First-principles data

Task: estimate the SevenNet-0 (machine-learned potential) result for the (010) face of Ni7 Zn3 (space group #12) (5.4 Å thin film).
Answer: surface energy 1.70 J/m²

Q: What does DFT-PBEsol give for Ti_Sc in F4 In1 Sc1 (space group #2) (1/6 substitution) (remark: doubtful: it relaxed to a cell whose proportions differ from the given one's by over 8%)?
A: The substitution energy is 2.60 eV.

Q: What does MACE-MPA-0 (machine-learned potential) give for the (110) surface of Ag9Cu (space group P4/mmm) (6.1 Å film)?
A: The surface energy is 0.82 J/m².

Q: What does DFT-r2SCAN give for the (010) face of Al2 As1 Ga1 P2 (space group #44) (7.8 Å thin film)?
A: The surface energy is 0.92 J/m².

Task: estimate the r2SCAN+rVV10 result for Cd1 Pb4 S5 (space group #87).
Answer: volume 25.0 Å³ per atom

Task: estimate the DFT-r2SCAN result for a neutral F interstitial in Ga4AlP4As (space group I-4) (30-atom cell, from the pure elements).
Answer: formation energy -1.12 eV

Q: What does r2SCAN+D4 give for V_Sr^× in Ag2 Al7 Ca1 Sr2 (space group #12) (36-atom cell, chemical potentials of the pure elements) (remark: doubtful: it includes the strain energy of another functional's geometry)?
A: The formation energy is 2.21 eV.

Q: What does DFT-HSE06 give for the (100) surface of Na3GaI4 (space group I4/mmm) (12.8 Å film)?
A: The surface energy is 0.09 J/m².

Q: What does DFT-r2SCAN give for B_i^× in ordered YIr2Ge0.5Si1.5 (space group #115) (30-atom supercell)?
A: The density of states within about 0.4 eV of the Fermi level is 0.364 states/eV per atom.

Task: estimate the mBEEF result for Au substituting for Mo (11-fold site) in Mo3Al8 (space group C2/m) (16.7% Au).
Answer: density of states within about 0.4 eV of the Fermi level 0.297 states/eV per atom

Task: estimate the AM05 result for Ga substituting for Si in CaPdAlSi2 (space group I-4m2) (1 in 18) (remark: doubtful: it includes the strain energy of another functional's geometry).
Answer: substitution energy 0.08 eV

Q: What does DFT-HSE06 give for the (0001) surface of Pt3Pd2Zn4 (space group P-3m1) (8.0 Å film) (remark: doubtful: it includes the strain energy of another functional's geometry)?
A: The surface energy is 1.50 J/m².

Task: estimate the DFT-r2SCAN result for Na_Sr in Bi2 O6 Pd1 Sr1 (space group #146) (1/4 substitution).
Answer: theoretical widest gap near the Fermi level 0.412 eV and theoretical gap between filled and empty levels 0.361 eV

Q: What does MACE-MPA-0+D3(BJ) (machine-learned potential) give for Ga_Al (site 2 of 3) in ordered In0.25Al0.75P0.75As0.25 (space group #1) (1/12 substitution)?
A: The substitution energy is 0.29 eV.

Q: What does DFT-HSE06 give for the (110) face of B1 Ga1 Mn1 (space group #65) (8.3 Å thin film)?
A: The magnetic moment is 0.88 μB per atom.

Q: What does DFT-HSE06 give for the (010) surface of Ca2GaGeAs (space group P21/m) (8.3 Å film) (remark: doubtful: it includes the strain energy of another functional's geometry)?
A: The surface energy is 0.80 J/m².